Computed values

Q: What does revPBE give for the point defect N(O) (site 3 of 4) in YLuSi2O7 (space group C2) (doped with 14.3% nitrogen)?
A: The M_tot per cell is 1 μB and the max. atomic spin moment ms is 0.659 μB.

Task: estimate the PBE result for NiRu3Si8 (space group Pm-3m).
Answer: crystallographic density Dx 5.515 g/cm³, avg. NN distance rNN 2.367 Å, cell parameter a 5.611 Å, average bond length from Ni to its 8 closest atoms 2.335 Å and average bond length from Ru to its 8 closest atoms 2.463 Å

Q: What does LDA give for an isolated sheet of CdSnS3 (space group R3m) (1 ML) (remark: doubtful)?
A: The WF is 6.75 eV.

Q: What does WC give for tetragonal rutile VO2(001) surface (7.1 Å thick)?
A: The WF is 4.82 eV.
Measurements on VO2 (P21/c) find a work function of 4.81 eV.